First-principles data

Compound	Symmetry	System	Functional	Remark	Surface energy γ [J m⁻²]
ThCl4	I41/amd	(110) surface, 17.9 Å film	rev-vdW-DF2	doubtful: it includes the strain energy of another functional's geometry	0.40
Hf₂TiC₃	No. 71	(0 1 0) face, 9.0 Å thick film	DFT-PBE	doubtful: it includes the strain energy of another functional's geometry	1.63